Simulation summary

DFT-LDA gives the (110) face of CsCl-type MgAu (16.1 Å film) a work function Φ of 4.34 eV.
DFT (PBEsol) gives molybdenum-site tungsten in orthorhombic molybdenum digermanide (25% W) a unit cell dimension a of 6.332 Å, a unit cell dimension b of 3.437 Å, a c-axis lattice parameter of 8.545 Å, a mean dopant-site bond length (CN = 9) of 2.664 Å and a change in average atomic volume of 0.162 %.